DFT results

Task: estimate the HSE06 result for Ca2Te3O8 [#15] (remark: without LO-TO splitting).
Answer: ω_max(Γ) 803 cm^-1

Q: What does r2SCAN+rVV10 give for TlSbO3 [#227] (remark: without LO-TO splitting)?
A: The ω_max(Γ) is 764 cm^-1.